DFT results

| Crystal | Symmetry | measured | Theory | Result |
|---|---|---|---|---|
| ZrGeTe | P4/nmm, tetragonal | - | phonons alone in PBEsol, at 300 K | mean free path of electrons at 300 K 11.2 nm |
| Sr2PdGa3 | P-6m2 | - | phonons alone in r²SCAN, at 300 K | mean free path of electrons at 300 K 4.63 nm; phonon-limited resistivity at 300 K in r2SCAN, with any correction for spin-orbit coupling 31.06 μΩ cm |
| Y3Se2S2 | C2/m, monoclinic | - | phonons alone in PBEsol, at 300 K | mean free path of electrons at 300 K 8.9 nm |
| Y2AsS | R-3m, rhombohedral | - | phonons alone in r²SCAN, at 300 K | mean free path of electrons at 300 K 9.8 nm; phonon-limited resistivity at 300 K 17.63 μΩ cm |
| Zr3YN4 | Cmmm, orthorhombic | - | phonons alone in PBEsol, at 300 K | mean free path of electrons at 300 K 6.8 nm |
| Zr2BN | Cmcm, orthorhombic | - | phonons alone in r²SCAN, at 300 K | mean free path of electrons at 300 K 7.0 nm; phonon-limited resistivity at 300 K 31.73 μΩ cm |
| CuHf5Sb3 | P6_3/mcm, hexagonal | - | the Boltzmann equation for a metal (on r²SCAN's electron-phonon coupling, with PBEsol's spin-orbit correction) | mean free path of electrons at 300 K 4.9 nm; phonon-limited resistivity at 300 K 54.06 μΩ cm; resistivity at 300 K of a square wire 8 nm wide in r2SCAN, with any correction for spin-orbit coupling 38.8 μΩ cm; Drude lifetime of the electrons at 300 K in r2SCAN, with any correction for spin-orbit coupling 11.3 fs; ratio of the highest to the lowest resistivity by direction in r2SCAN, with any correction for spin-orbit coupling 3.43; phonon-limited resistivity at 300 K along the best direction in r2SCAN, with any correction for spin-orbit coupling 28.51 μΩ cm |
| Tb2Ni3Si5 | Ibam | - | phonons alone in PBEsol, at 300 K | mean free path of electrons at 300 K 11.9 nm |
| ZnTi2N | P6_3/mmc, hexagonal | - | phonons alone in PBEsol, at 300 K | mean free path of electrons at 300 K 5.15 nm |
| Sc3Se2S2 | C2/m, monoclinic | - | phonons alone in PBEsol, at 300 K | mean free path of electrons at 300 K 9.1 nm |
| YNiIn | P-62m | - | phonons alone in r²SCAN, at 300 K | mean free path of electrons at 300 K 3.8 nm; phonon-limited resistivity at 300 K in r2SCAN, with any correction for spin-orbit coupling 47.06 μΩ cm |
| CrB-type NbB | - | - | phonons alone in PBEsol, at 300 K | mean free path of electrons at 300 K 17.0 nm |
| ScPdZn | Cmcm | - | phonons alone in PBEsol, at 300 K | mean free path of electrons at 300 K 7.9 nm |
| Mo2C | P-31m | Mo2C (hexagonal, P63/mmc): resistivity = 71 μΩ cm | phonons alone in r²SCAN, at 300 K | mean free path of electrons at 300 K 2.3 nm; phonon-limited resistivity at 300 K 48.68 μΩ cm |
| ZnTi3O | P4/mbm, tetragonal | - | phonons alone in PBEsol, at 300 K | mean free path of electrons at 300 K 2.2 nm |
| CdPd5Sb | P4/mmm, tetragonal | - | the Boltzmann equation for a metal (on r²SCAN's electron-phonon coupling, with PBEsol's spin-orbit correction) | mean free path of electrons at 300 K 21.7 nm; phonon-limited resistivity at 300 K in r2SCAN, with any correction for spin-orbit coupling 7.58 μΩ cm; resistivity at 300 K of a square wire 8 nm wide in r2SCAN, with any correction for spin-orbit coupling 19.9 μΩ cm; Drude lifetime of the electrons at 300 K in r2SCAN, with any correction for spin-orbit coupling 25.3 fs; ratio of the highest to the lowest resistivity by direction in r2SCAN, with any correction for spin-orbit coupling 1.22; phonon-limited resistivity at 300 K along the best direction in r2SCAN, with any correction for spin-orbit coupling 6.67 μΩ cm |
| Zr3InN2 | P6_3/mmc, hexagonal | - | phonons alone in PBEsol, at 300 K | mean free path of electrons at 300 K 3.2 nm |
| L12 Pd3Y | Pm-3m, cubic | - | phonons alone in r²SCAN, at 300 K | mean free path of electrons at 300 K 26.4 nm |
| InAuCa | Pnma, orthorhombic | - | the Boltzmann equation for a metal (on r²SCAN's electron-phonon coupling, with PBEsol's spin-orbit correction) | mean free path of electrons at 300 K 7.85 nm; phonon-limited resistivity at 300 K in r2SCAN, with any correction for spin-orbit coupling 32.28 μΩ cm; resistivity at 300 K of a square wire 8 nm wide in r2SCAN, with any correction for spin-orbit coupling 39.6 μΩ cm; Drude lifetime of the electrons at 300 K in r2SCAN, with any correction for spin-orbit coupling 12.3 fs; ratio of the highest to the lowest resistivity by direction in r2SCAN, with any correction for spin-orbit coupling 2.03; phonon-limited resistivity at 300 K along the best direction in r2SCAN, with any correction for spin-orbit coupling 23.85 μΩ cm |
| D019 Al3Y | - | - | phonons alone in r²SCAN, at 300 K | mean free path of electrons at 300 K 12.3 nm; phonon-limited resistivity at 300 K 15.31 μΩ cm |
| In2Ba | Imma, orthorhombic | - | phonons alone in PBEsol, at 300 K | mean free path of electrons at 300 K 14.0 nm |
| In5CoSm | P4/mmm, tetragonal | - | phonons alone in r²SCAN, at 300 K | mean free path of electrons at 300 K 15.3 nm |
| SnAsTe3 | R3m, rhombohedral | - | phonons alone in PBEsol, at 300 K | mean free path of electrons at 300 K 4.3 nm |
| rock-salt ZrC | Fm-3m, cubic | - | phonons alone in PBEsol, at 300 K | mean free path of electrons at 300 K 21.6 nm |